Calculated properties

formula & case & theory & remark & result \\
\hline
the reaction SiH2Cl2* → SiHCl2* + H* on Si-terminated C54-TiSi2(111) precovered with 8.8 Br per nm² & 1.36 nm² cell & RPBE//rev-vdW-DF2 & the layer has a lower arrangement that the search missed; the surface itself rearranges; counts from the reactant's rearranged layer; the top may be too high, as its layer is in a higher form than the reactant's; the search may have missed a lower arrangement of the layer; may include a further rebuilding of the surface; the layer is metastable & saddle-point energy with respect to the gaseous reactant 3.02 eV \\
reaction AlH2(EtCp)* → AlH2* + (EtCp)* on Al/Ir-terminated IrAl(110) & - & r2SCAN+rVV10//rev-vdW-DF2 & the same calculation in rev-vdW-DF2 missed its lab check; the path may rise further; only an estimate, as no saddle converged & saddle-point energy with respect to the gaseous reactant -3.81 eV \\
reaction Ir(acac)(CO)2* → Ir(acac)(CO)* + CO* on Si-terminated IrSi(011) (axes b < a < c) precovered with 6.4 Cl per nm² & 1.57 nm² cell, acac: acetylacetonate & RPBE//rev-vdW-DF2 & the surface itself rearranges; the layer rearranges into a higher form than its reference, and a lower one may exist & saddle-point energy with respect to the gaseous reactant 2.11 eV; transition-state energy relative to that on the clean surface, both referenced to the gas phase 2.69 eV \\
the reaction SiH3OC(CH3)(CHC(CH3)(O))* → SiH2OC(CH3)(CHC(CH3)(O))* + H* on Ni/Si-terminated NiSi(111) & - & RPBE//rev-vdW-DF2 & the barrier may be too low, as DFT didn't follow the whole path & saddle-point energy with respect to the gaseous reactant -0.09 eV \\
HCl(ads) → Cl(ads) + H(ads) on Rh(111) at 6.0 nm⁻² I precoverage & 1.01 nm² cell & RPBE//rev-vdW-DF2 & any barrier to entering the layer is left out & saddle-point energy with respect to the gaseous reactant 0.45 eV \\
*IrF$_{6}$ → *IrF$_{5}$ + *F on Ir(111) predosed with silicon to 7.8 atoms nm⁻² & 1.03 nm² cell & r2SCAN+rVV10//rev-vdW-DF2 & the same calculation in rev-vdW-DF2 missed its lab check on clean surfaces' barriers; the surface itself rearranges; further bonds break past the saddle & saddle-point energy with respect to the gaseous reactant -5.12 eV \\
decomposition of adsorbed Ru(acac)3 to adsorbed Ru(acac)2 and adsorbed acetylacetonate on the ruthenium (0001) surface precovered with 5.0 hydrogen atoms per square nanometer & 1.59 nm² cell, acac: acetylacetonate & RPBE//rev-vdW-DF2 & the search may have missed a lower arrangement of the layer; any barrier to entering the layer is left out; DFT didn't follow the whole path & saddle-point energy with respect to the gaseous reactant 1.60 eV \\
dissociation of adsorbed PF$_{3}$ into PF$_{2}$* and F* on Al-terminated RuAl(100) & - & optB88-vdW//rev-vdW-DF2 & the same calculation in rev-vdW-DF2 missed its lab check; the saddle has no imaginary mode on a rigid slab; the top lies below the separated reactants or products & saddle-point energy with respect to the gaseous reactant -1.94 eV \\
reaction Co(CO)3(NO)* → Co(CO)3* + NO* on Co/Si-terminated CoSi(100) precovered with 6.8 Cl per nm² & 1.17 nm² cell & RPBE//rev-vdW-DF2 & the surface itself rearranges; the layer rearranges into a higher form than its reference, and a lower one may exist & saddle-point energy with respect to the gaseous reactant 2.56 eV \\
*CH$_{4}$ → *CH$_{3}$ + *H on Mo(321) predosed with carbon to 5.4 atoms nm⁻² & 1.11 nm² cell & r2SCAN+rVV10//rev-vdW-DF2 & the same calculation in rev-vdW-DF2 missed its lab check on clean surfaces' barriers; the layer has a lower arrangement that the search missed; the surface itself rearranges; counts from the reactant's rearranged layer; any barrier to entering the layer is left out & saddle-point energy with respect to the gaseous reactant -0.14 eV \\
the reaction SiCl2I2* → SiClI2* + Cl* on Si-terminated hexagonal MoSi2(10-11) & - & RPBE//rev-vdW-DF2 & an earlier saddle may be higher & saddle-point energy with respect to the gaseous reactant 1.13 eV \\
the reaction Cu(hfac)2* → Cu(CF3C(O)CC(CF3)O)(hfac)* + H* on Al-terminated θ-CuAl2(001) precovered with 2.7 CH3 per nm² & 1.83 nm² cell, hfac: hexafluoroacetylacetonate & RPBE//rev-vdW-DF2 & the barrier may be too high, as the path starts above the reactants' lowest state; the surface itself rearranges & saddle-point energy with respect to the gaseous reactant 0.18 eV; transition-state energy relative to that on the clean surface, both referenced to the gas phase 1.12 eV \\
reaction Pt(CH3)3(Cp)* → Pt(cyclo[CCHCHCHCH])(CH3)3* + H* on Si-terminated PtSi(011) (axes b < a < c) & - & RPBE//rev-vdW-DF2 & - & saddle-point energy with respect to the gaseous reactant 1.08 eV \\
reaction Ni(tmeda)Cl2* → Ni(CH3N(CH2)CH2CH2N(CH3)CH3)Cl2* + H* on Al/Ni-terminated NiAl(110) precovered with 6.1 Cl per nm² & 1.64 nm² cell, tmeda: tetramethylethylenediamine & rev-vdW-DF2 & this method missed its lab check on clean surfaces' barriers; the search may have missed a lower arrangement of the layer; the barrier may be too low, as DFT didn't follow the whole path; any barrier to entering the layer is left out & saddle-point energy with respect to the gaseous reactant -0.58 eV \\
the reaction Si2Cl6* → SiCl2SiCl3* + Cl* on Si-terminated CoSi2(111) precovered with 2.7 Co per nm² & 1.12 nm² cell & RPBE//rev-vdW-DF2 & DFT didn't follow the whole path; the saddle is mainly another motion than the bond's breaking & saddle-point energy with respect to the gaseous reactant 0.50 eV \\
SiClI$_{3}$* → SiClI$_{2}$* + I* on Si-terminated TiSi(210) (b < c < a) & - & RPBE//rev-vdW-DF2 & it probably has a faster way to split & saddle-point energy with respect to the gaseous reactant -0.52 eV \\